Calculated properties

Mn3SbTe3 in P6_3/m, (11-20) surface, terminated by a half layer of Sb, with Mn beneath | r2SCAN+rVV10 | γ_surf: 0.45 J/m²
CdC4N2H4Cl2 in C2/m, Se dopant on a Cl site (Se_Cl) | r2SCAN+rVV10 with HSE06 band edges | E_ZPL (hole capture, initial charge -1): 2.45 eV | relaxation energy E_rel (hole capture, initial charge -1): 0.49 eV | average phonon energy for hole capture in charge state -1: 49 meV | Huang–Rhys factor (lower bound) for hole capture in the -1 charge state: 10.1 | ΔEb (classical, nonradiative hole capture, q = -1): 1.94 eV | emission maximum assuming radiative hole capture by a center of charge -1: 1.96 eV
I-Cu2WS4, Ta dopant on a W site (Ta_W), under the most favorable growth conditions for the defect | r2SCAN+rVV10 with HSE06 band edges (remark: further charges may be stable) | defect formation energy ΔHD,q (q = +1, EF = EV): 1.32 eV | defect formation energy ΔHD,q (q = -1, EF = EV): 1.38 eV
Sn4Te5 in P-3m1, (01-11) surface, Te-terminated, with Sn, Sn, Te, Te and Te beneath | r2SCAN+rVV10 | γ_surf: 0.45 J/m²
CsCdP3O9 in Pnma, interstitial Cd | r2SCAN with HSE06 band edges (remark: further charges may be stable) | E_ZPL (hole capture, initial charge 0): 3.40 eV | relaxation energy E_rel (hole capture, initial charge 0): 1.48 eV | emission maximum assuming radiative hole capture by a center of charge 0: 1.92 eV | emission linewidth at 300 K for hole capture by the 0 charge state: 0.71 eV
Ga2SeS2 in I4_1md, (110) surface, Ga-terminated, with a half layer of S and Se beneath | r2SCAN+rVV10 | empty surface state depth below EC: 0.12 eV | mean tensile surface stress (τ11 + τ22)/2: -0.2 N/m
α-Al2O3, H-O pair (H_i–O_i) | HSE06 hybrid DFT (remark: the host may rearrange around H_i–O_i(-3)) | (1-/3-) thermodynamic transition level above the valence band edge: 6.53 eV | (1-/3-) thermodynamic transition level below the conduction band edge: 1.57 eV
Fe8Al2Si in C2/m, (010) surface, Fe8Al2Si-terminated, with Fe8Al2Si beneath | r2SCAN meta-GGA | μ_loc (topmost Fe atoms): 2.82 μ_B
diamond-cubic C, diffusion of C-site As via C vacancies, 1- charge state | CCSD(T) embedded in RPA+ (remark: r2SCAN's barrier changed by -0.77 eV from the smaller supercell to the larger, so it may not be converged in the cell's size; r2SCAN's value in the smaller cell, where this and the later corrections are taken, differs from the larger cell's by 0.47 eV; HSE06's own value at that k-point differs by 0.67 eV from that with the cell's usual sampling, so the defect's levels disperse or its state differs; The program warned of gap_may_close; this method missed its lab check) | ΔEm for three-dimensional migration: 8.60 eV
Sr2ScGaO5 in Ima2, Sc monovacancy (V_Sc) | r2SCAN with HSE06 band edges | luminescence band width at 300 K for capture of an electron by the defect with charge -2: 0.70 eV
Si2ON2 in Cmc2_1, H dopant on a N site (H_N) | HSE06 hybrid DFT | (2+/0) thermodynamic transition level above the valence band edge: 1.96 eV | (2+/0) thermodynamic transition level below the conduction band edge: 4.63 eV | (0/2-) thermodynamic transition level above the valence band edge: 4.96 eV | (0/2-) thermodynamic transition level below the conduction band edge: 1.62 eV
CuHgSeBr in Pmma, Se on the Br site (Se_Br), 2e site (0.25, 0, 0.49) | r2SCAN+rVV10 with HSE06 band edges (remark: further charges may be stable) | (0/1-) thermodynamic transition level above the valence band edge: 0.49 eV | (0/1-) thermodynamic transition level below the conduction band edge: 1.32 eV
InSe3 in P1, Cl on Se's site, site 1a at 0.56 0.9 0.86 | r2SCAN+rVV10 with HSE06 band edges | (1+/1-) thermodynamic transition level above the valence band edge: 0.97 eV | (1+/1-) thermodynamic transition level below the conduction band edge: 0.44 eV
Li3InSb2 in Ibam | r2SCAN meta-GGA | atomic volume: 24.2 Å^3/atom
LaAl3O6 in C2/c, (10-1) surface, Al-terminated, with 2 O beneath, from the bulk band edges | HSE06 hybrid DFT | ionization potential (IP): 7.77 eV
Bi2O2Te in I4/mmm, neutral O monovacancy (V_O), O-rich regime | r2SCAN meta-GGA | formation enthalpy: 3.38 eV